crystal, symmetry, case, functional, remark, hafnium-177 hyperfine interaction tensor eigenvalue closest to zero [MHz], ¹⁷⁷Hf A-tensor eigenvalue of intermediate magnitude [MHz], principal component of A(¹⁷⁷Hf) with the largest absolute value [MHz]
monoclinic hafnium dioxide, P21/c, "Al_Hf–V_O, charge 0, spin 1/2, on the O site with 3 Hf at a mean 2.08 Å, about C1 symmetry, nucleus: Hf with 6 O at 2.03 to 2.22 Å, with the most spin", hybrid DFT (HSE06), "hardly checked against measurements for such a metal; the orbital term is left out, and may be large; the isotropic part lacks core polarization", 190, 197, 235